First-principles data

Task: estimate the r²SCAN+D3(BJ) result for Pd substituting for In in Ti2InN (space group P63/mmc) (1 in 8).
Answer: substitution energy E_sub -0.4 eV

Q: What does r²SCAN+D3(BJ)-ATM give for a tin dopant on an antimony site (site 1 of 2) in AlIn₅P₄Sb₂ (space group P3m1) (1 in 6) (remark: doubtful: it includes the strain energy of another functional's geometry)?
A: The substitution energy E_sub is 0.6 eV.

Q: What does SevenNet-0 (machine-learned potential) give for an aluminum dopant on a germanium site (next to 2 Ge, 4 Mo and 5 Ti) in Mo₂Ti₄Ge₅ (space group C2/c) (1 in 20)?
A: The substitution energy E_sub is 0.3 eV.

Q: What does r²SCAN+D3(BJ) give for a chlorine dopant on an oxygen site (site 3 of 3) in tricalcium silicate (space group P6₃mc) (1 in 20) (remark: doubtful: it includes the strain energy of another functional's geometry)?
A: The substitution energy E_sub is 5.1 eV.

Q: What does PET-OMat-S (machine-learned potential) give for a bismuth dopant on a germanium site in La₃GeS₂ (space group P-3m1) (1 in 4)?
A: The substitution energy E_sub is 0.0 eV.

Q: What does r²SCAN give for a gold dopant on a platinum site in BiAlPt₂Zr₂ (space group Fdd2) (1 in 8)?
A: The substitution energy E_sub is 2.2 eV.

Task: estimate the PET-OMat-S (machine-learned potential) result for a bismuth dopant on an antimony site in SnPt₅Sb (space group P4/mmm) (1 in 4).
Answer: substitution energy E_sub 1.0 eV

Task: estimate the MACE-MPA-0 (machine-learned potential) result for a nickel dopant on a silicon site (next to 3 Hf and 6 Pt) in Pt₄Hf₃Si₄ (space group C2/m) (1 in 12).
Answer: substitution energy E_sub 0.6 eV

Task: estimate the GGA-PBEsol result for Au substituting for Pt (next to 4 Pd and 8 Pt) in MoPt6Pd (space group P4/mmm) (1 in 24).
Answer: substitution energy E_sub 0.3 eV

Task: estimate the GGA-PBEsol result for a gold dopant on a palladium site in SnAgPd₂ (space group P4/mmm) (1 in 16).
Answer: substitution energy E_sub 0.7 eV

Task: estimate the r²SCAN result for a nitrogen dopant on a sulfur site (next to 3 Cd) in Cd₃PbS₄ (space group Cm) (1 in 16).
Answer: substitution energy E_sub 3.3 eV

Task: estimate the HSE06+D3(BJ) result for P substituting for S (site 3 of 4) in NbS2 (space group P-6m2) (1 in 24) (remark: doubtful: the cell isn't fully relaxed).
Answer: substitution energy E_sub 1.9 eV

Task: estimate the r²SCAN+rVV10 result for a zirconium dopant on a hafnium site in Al₃Pd₄Hf (space group R-3m) (1 in 4).
Answer: substitution energy E_sub 0.1 eV

Task: estimate the BEEF-vdW result for Se substituting for P (site 2 of 2) in Ga4NP3 (space group Pmm2) (1 in 12) (remark: doubtful: it includes the strain energy of another functional's geometry).
Answer: substitution energy E_sub 0.2 eV

Q: What does PET-OMat-S (machine-learned potential) give for an arsenic dopant on a sulfur site in Y₂S₂Se (space group Immm) (1 in 14)?
A: The substitution energy E_sub is 2.8 eV.

Task: estimate the r²SCAN+rVV10 result for Bi substituting for Sb (6-fold site) in KV3Sb5 (space group P6/mmm) (1 in 15) (remark: doubtful: it includes the strain energy of another functional's geometry).
Answer: substitution energy E_sub 0.7 eV